interstitial O at the ScSi(010)/Si(001) interface (at a coverage of 1.69 × 10¹⁴ atoms cm⁻²) was studied in hybrid DFT (HSE06) (remark: an idealized interface; the same calculation in r2SCAN failed its lab check), where its relative energy of an interstitial in bulk silicon (main interface site as zero) equals 1.23 eV, its energy difference, interfacial interstitial minus principal interface site equals 0.00 eV and its E$_{rel}$ of an interstitial in the ScSi interior vs. the main interface site equals 0.09 eV.
Within HSE06 + spin-orbit coupling, an Al$_{0.375}$Ga$_{0.625}$P/Al$_{0.0625}$Ga$_{0.9375}$P heterostructure (substrate: GaP(001)) is found to have a conduction band offset of Al$_{0.0625}$Ga$_{0.9375}$P with respect to Al$_{0.375}$Ga$_{0.625}$P of 0.189 eV, a valence band offset of Al$_{0.375}$Ga$_{0.625}$P with respect to Al$_{0.0625}$Ga$_{0.9375}$P of -0.179 eV, a theoretical bandgap of Al$_{0.375}$Ga$_{0.625}$P of 2.215 eV and a theoretical bandgap of Al$_{0.0625}$Ga$_{0.9375}$P of 2.225 eV.
Within r2SCAN+rVV10, Pnma ZrPtGe(100) on I4/mmm Sr3Ti2O7(001) (remark: this method failed a lab check: work of separation) is found to have an interfacial work of separation of 2.13 J/m².
Within r2SCAN+rVV10, Cu$_3$Au(111)/Ta$_2$O$_5$(100) is found to have a separation between the metal and substrate slabs of 2.21 angstrom.
D019 Ti$_3$Al(0001) on a rhombohedral AlF$_3$(10$\bar{1}$1) substrate was studied in r2SCAN+rVV10 with HSE06 band edges (remark: this method failed a lab check: a barrier's change between two metals on one substrate), where its n-type Schottky barrier equals 2.90 eV and its p-type Schottky barrier equals 7.84 eV.
Within r2SCAN with HSE06 band edges, the PtIn$_2$–AlGaN$_2$(0001) interface (remark: this method failed its lab check) is found to have an n-type Schottky barrier of 1.76 eV and a p-type Schottky barrier of 2.42 eV.
monoclinic HfS$_3$(001)/B3 BeTe(110) was studied in r2SCAN+rVV10, where its interfacial work of separation equals 0.23 J/m², its shortest distance across the interface equals 3.56 angstrom and its interface dipole equals 0.03 eV.
Within a dielectric-dependent hybrid + spin-orbit coupling, a LaGaO$_3$/LaAl$_{0.25}$Sc$_{0.75}$O$_3$ heterostructure (substrate: LaGaO$_3$(001)) is found to have a valence band offset of LaGaO$_3$ with respect to LaAl$_{0.25}$Sc$_{0.75}$O$_3$ of -0.177 eV, a theoretical bandgap of LaGaO$_3$ of 5.822 eV and a theoretical bandgap of LaAl$_{0.25}$Sc$_{0.75}$O$_3$ of 6.283 eV.
Within hybrid DFT (HSE06), Te in place of Ge or Si at the interface of CoSi2(001) on Si0.5Ge0.5(001) (1.62×10¹⁴ per cm²) (remark: the contact is strongly strained; a lone dopant may differ; an idealized interface; the same calculation in r2SCAN failed its lab check) is found to have an E$_{seg}$ (relative to bulk Si$_{0.5}$Ge$_{0.5}$) of -1.19 eV and an E$_{seg}$ (relative to bulk CoSi$_2$) of -0.63 eV.
tetragonal Cu$_2$ZnSiTe$_4$(001)/SnSe(010) (Cmcm) was studied in r2SCAN+rVV10, where its interfacial work of separation equals 0.52 J/m², its shortest distance across the interface equals 2.59 angstrom and its interface dipole equals 0.28 eV.
a largely disordered La/a-HfSiO$_4$ stack was studied in r2SCAN with HSE06 band edges (remark: a learned potential made the glass; doubtful), where its p-type Schottky barrier equals 5.12 eV.
a crystalline HfVN$_2$/a-ZrO$_2$ stack was studied in DFT (r2SCAN) (remark: a learned potential made the glass), where its electrode work function (WF) after interface cleavage equals 2.979 eV and its ideal work of separation with unrelaxed surfaces equals 2.714 J/m².